Simulation summary

* KLiGeCl₆ [#216]: vdW-DF energy of formation -1.58 eV per atom
* Ba2Lu2O5 [Ima2]: r²SCAN+D3(BJ)-ATM volume 17.7 Å³ per atom